Calculations on a freestanding 1.7 nm (001) film of orthorhombic TiSi2 (titanium disilicide) [Fddd, No. 70] (8-atomic-layer slab with an ordered overlayer of 5.1 H atoms per nm² adsorbed on its upper surface, axes chosen so that a < b < c) with r2SCAN meta-GGA yield a relaxed interlayer distance between layers 1 and 2 from the top of 2.132 Å, a relaxed interlayer distance between layers 2 and 3 from the top of 2.142 Å and a relaxed interlayer distance between layers 3 and 4 from the top of 2.130 Å.

Calculations on a freestanding 0.39 nm (100) film of cubic Ir (iridium) [Fm-3m, No. 225] (2 monolayers) with r2SCAN meta-GGA (remark: the relaxation wasn't fully converged; magnetic here, unlike the bulk, perhaps spuriously) yield a relaxed interlayer distance between layers 1 and 2 from the top of 1.738 Å.

With r2SCAN meta-GGA, we obtain for a freestanding 0.62 nm (100) film of cubic Au (gold) [Fm-3m, No. 225] (3 monolayers) a relaxed interlayer distance between layers 1 and 2 from the top of 2.024 Å and a relaxed interlayer distance between layers 2 and 3 from the top of 2.024 Å.

Calculations on a free-standing 0.84 nm thick (0001) film of VSi2 [P6222] (4 atomic layers) with r2SCAN meta-GGA (remark: magnetic here, unlike the bulk, perhaps spuriously) yield a relaxed interlayer distance between layers 1 and 2 from the top of 2.125 Å, a relaxed interlayer distance between layers 2 and 3 from the top of 2.115 Å and a relaxed interlayer distance between layers 3 and 4 from the top of 2.125 Å.

Calculations on a freestanding 0.84 nm (100) film of orthorhombic PtSi (platinum monosilicide) [Pnma, No. 62] (12-atomic-layer slab, Si-terminated on both sides, unrelaxed spacing of 0.96 Å to the subsurface Pt layer) with r2SCAN meta-GGA yield a relaxed interlayer distance between layers 1 and 2 from the top of 0.816 Å, a relaxed interlayer distance between layers 2 and 3 from the top of 0.113 Å and a relaxed interlayer distance between layers 3 and 4 from the top of 0.854 Å.

With r2SCAN meta-GGA, we obtain for a freestanding 0.42 nm (101) film of orthorhombic IrSi (iridium monosilicide) [Pnma, No. 62] (6-atomic-layer slab, Ir-terminated on both sides, unrelaxed spacing of 0.21 Å to the subsurface Si layer) (remark: partly reconstructed from the ideal cut) a relaxed d_1,2 (top layer = 1, negative for inverted layer order) of -0.581 Å, a relaxed interlayer distance between layers 2 and 3 from the top of 0.434 Å and a relaxed interlayer distance between layers 3 and 4 from the top of 1.922 Å.

With DFT (PBEsol), we obtain for a freestanding 2.99 nm (110) film of cubic CoAl (cobalt monoaluminide) [Pm-3m, No. 221] (15 monolayers) a relaxed interlayer distance between layers 1 and 2 from the top of 2.012 Å, a relaxed interlayer distance between layers 2 and 3 from the top of 1.991 Å and a relaxed interlayer distance between layers 3 and 4 from the top of 1.996 Å.

With r2SCAN meta-GGA, we obtain for a freestanding 0.44 nm (100) film of cubic CoSi (cobalt monosilicide) [P213, No. 198] (8 atomic planes, top and bottom Co/Si-terminated and truncated 0.87 Å above the next Co/Si plane) (remark: the relaxation wasn't fully converged; magnetic here, unlike the bulk, perhaps spuriously) a relaxed d_1,2 (top layer = 1, negative for inverted layer order) of -0.033 Å, a relaxed interlayer distance between layers 2 and 3 from the top of 0.637 Å and a relaxed interlayer distance between layers 3 and 4 from the top of 0.147 Å.

With r2SCAN meta-GGA, we obtain for a freestanding 0.71 nm (111) film of cubic Al3Sc (scandium trialuminide) [Pm-3m, No. 221] (slab of 3 atomic layers, ordered H adlayer (3.5 atoms/nm²) on the top surface) a relaxed interlayer distance between layers 1 and 2 from the top of 2.414 Å and a relaxed interlayer distance between layers 2 and 3 from the top of 2.432 Å.

Calculations on a freestanding 1.75 nm (0001) film of hexagonal MoP (molybdenum monophosphide) [P-6m2, No. 187] (11 atomic layers thick, Mo-terminated top and bottom, top side covered with 5.5 ordered F adatoms per nm²) with r2SCAN meta-GGA yield a relaxed interlayer distance between layers 1 and 2 from the top of 1.405 Å, a relaxed interlayer distance between layers 2 and 3 from the top of 1.673 Å and a relaxed interlayer distance between layers 3 and 4 from the top of 1.578 Å.

With r2SCAN meta-GGA, we obtain for a freestanding 0.73 nm (11-20) film of hexagonal WC (tungsten monocarbide) [P-6m2, No. 187] (5 monolayers) (remark: magnetic here, unlike the bulk, perhaps spuriously) a relaxed interlayer distance between layers 1 and 2 from the top of 1.312 Å, a relaxed interlayer distance between layers 2 and 3 from the top of 1.468 Å and a relaxed interlayer distance between layers 3 and 4 from the top of 1.468 Å.

Calculations on a freestanding 0.73 nm (100) film of cubic PtAl [P213, No. 198] (6 atomic planes, top and bottom Al/Pt-terminated and truncated 0.92 Å above the next Al/Pt plane) with r2SCAN meta-GGA yield a relaxed interlayer distance between layers 1 and 2 from the top of 0.704 Å, a relaxed interlayer distance between layers 2 and 3 from the top of 1.655 Å and a relaxed interlayer distance between layers 3 and 4 from the top of 0.793 Å.

With r2SCAN meta-GGA, we obtain for a freestanding 1.71 nm (0001) film of hexagonal Ru (ruthenium metal) [P63/mmc, No. 194] (slab of 8 atomic layers, ordered H adlayer (7.9 atoms/nm²) on the top surface) a relaxed interlayer distance between layers 1 and 2 from the top of 2.081 Å, a relaxed interlayer distance between layers 2 and 3 from the top of 2.131 Å and a relaxed interlayer distance between layers 3 and 4 from the top of 2.145 Å.

With r2SCAN meta-GGA, we obtain for a freestanding 0.76 nm (110) film of cubic Cu (copper) [Fm-3m, No. 225] (6 monolayers) a relaxed interlayer distance between layers 1 and 2 from the top of 1.137 Å, a relaxed interlayer distance between layers 2 and 3 from the top of 1.326 Å and a relaxed interlayer distance between layers 3 and 4 from the top of 1.236 Å.

Calculations on a freestanding 1.14 nm (110) film of cubic NiSi2 (nickel disilicide) [Fm-3m, No. 225] (6 monolayers) with r2SCAN meta-GGA yield a relaxed interlayer distance between layers 1 and 2 from the top of 1.896 Å, a relaxed interlayer distance between layers 2 and 3 from the top of 1.915 Å and a relaxed interlayer distance between layers 3 and 4 from the top of 1.892 Å.

With r2SCAN meta-GGA, we obtain for a freestanding 2.34 nm (010) film of orthorhombic NiSi (nickel monosilicide) [Pnma, No. 62] (14 monolayers) a relaxed interlayer distance between layers 1 and 2 from the top of 1.570 Å, a relaxed interlayer distance between layers 2 and 3 from the top of 1.671 Å and a relaxed interlayer distance between layers 3 and 4 from the top of 1.661 Å.

With r2SCAN meta-GGA, we obtain for a freestanding 1.12 nm (111) film of cubic IrAl [Pm-3m, No. 221] (13-layer slab, Al-terminated on both sides) a relaxed interlayer distance between layers 1 and 2 from the top of 0.864 Å, a relaxed interlayer distance between layers 2 and 3 from the top of 0.631 Å and a relaxed interlayer distance between layers 3 and 4 from the top of 1.097 Å.

With r2SCAN meta-GGA, we obtain for a freestanding 0.66 nm (111) film of cubic Rh (metallic rhodium) [Fm-3m, No. 225] (slab of 3 atomic layers, ordered N adlayer (8 atoms/nm²) on the top surface) (remark: magnetic here, unlike the bulk, perhaps spuriously; the adsorbed layer is unstable against desorbing as molecules) a relaxed interlayer distance between layers 1 and 2 from the top of 2.258 Å and a relaxed interlayer distance between layers 2 and 3 from the top of 2.146 Å.

With r2SCAN meta-GGA, we obtain for a freestanding 1.83 nm (111) film of cubic W (wolfram) [Im-3m, No. 229] (20 monolayers) a relaxed interlayer distance between layers 1 and 2 from the top of 0.722 Å, a relaxed interlayer distance between layers 2 and 3 from the top of 0.703 Å and a relaxed interlayer distance between layers 3 and 4 from the top of 1.063 Å.

Calculations on a freestanding 1.17 nm (001) film of tetragonal MoSi2 (moly disilicide) [I4/mmm, No. 139] (9-atomic-layer slab, Si-terminated on both sides, unrelaxed spacing of 1.29 Å to the subsurface Mo layer, ordered F adlayer of 9.7 atoms/nm² on the top surface) with r2SCAN meta-GGA yield a relaxed interlayer distance between layers 1 and 2 from the top of 1.295 Å, a relaxed interlayer distance between layers 2 and 3 from the top of 1.269 Å and a relaxed interlayer distance between layers 3 and 4 from the top of 1.316 Å.

Calculations on a freestanding 1.74 nm (111) film of cubic CoSi2 (cobalt disilicide) [Fm-3m, No. 225] (17-layer slab, Si-terminated on both sides, outermost Si–Si interlayer spacing 1.53 Å before relaxation) with r2SCAN meta-GGA yield a relaxed interlayer distance between layers 1 and 2 from the top of 1.428 Å, a relaxed interlayer distance between layers 2 and 3 from the top of 0.856 Å and a relaxed interlayer distance between layers 3 and 4 from the top of 0.840 Å.

Calculations on a freestanding 1.04 nm (100) film of cubic RuAl (ruthenium monoaluminide) [Pm-3m, No. 221] (7 atomic layers thick, Al-terminated top and bottom, top side covered with 5.6 ordered H adatoms per nm²) with r2SCAN meta-GGA yield a relaxed interlayer distance between layers 1 and 2 from the top of 1.385 Å, a relaxed interlayer distance between layers 2 and 3 from the top of 1.516 Å and a relaxed interlayer distance between layers 3 and 4 from the top of 1.493 Å.

Calculations on a free-standing 1.15 nm thick (111) film of Al [Fm-3m] (5 atomic layers, with 7.3 O atoms/nm² adsorbed in an ordered layer on the top face) with r2SCAN meta-GGA yield a relaxed interlayer distance between layers 1 and 2 from the top of 2.373 Å, a relaxed interlayer distance between layers 2 and 3 from the top of 2.303 Å and a relaxed interlayer distance between layers 3 and 4 from the top of 2.324 Å.

Calculations on a freestanding 0.57 nm (110) film of tetragonal CuAl2 (copper dialuminide) [I4/mcm, No. 140] (ordered hydrogen adsorption at 4.9 atoms/nm² on the upper face of a slab of 5 atomic planes, each side ending in Al initially 1.35 Å from the Al plane beneath) with r2SCAN meta-GGA yield a relaxed interlayer distance between layers 1 and 2 from the top of 1.476 Å, a relaxed interlayer distance between layers 2 and 3 from the top of 0.628 Å and a relaxed interlayer distance between layers 3 and 4 from the top of 0.912 Å.